## In₄BAs₂Sb₃ in Cm, #8, neutral In antisite on the As site (site 2 of 2), vs. pure elements, 30 atoms/cell
r²SCAN results
remark: doubtful: it includes the strain energy of another functional's geometry
formation energy E_f: 2.25 eV

## ordered MoSe₀.₅Te₁.₅ in P3m1, #156, neutral vacant Mo site (site 1 of 4), periodic cell with 36 atoms
rVV10 results
computed energy gap between occupied and unoccupied states: 0.000 eV